First-principles data

GeBi2Te4, sheet, biaxially strained in plane by +2%
functional: PET-OMat-S (machine-learned potential)
remark: without LO-TO splitting
maximum zone-center phonon frequency (no LO-TO splitting): 138 cm⁻¹

GaIn2Se3 (space group C2/m, no. 12), (001)-plane biaxial strain: -4.5%, cell clamped out of plane
functional: DFT-LDA
E(ε) − E(0): 47.36 meV atom⁻¹
mean in-plane stress (negative in compression): -7.782 GPa